Computed values

Q: What does r2SCAN+rVV10 give for a single Fe adatom on Mg(0001)?
A: The distance to the nearest Mg atom (at its lowest site) is 2.60 Å, the height above the clean surface's outermost atom (at its lowest site) is 1.66 Å and the magnitude of its Hirshfeld spin moment (at its lowest site) is 3.19 μB.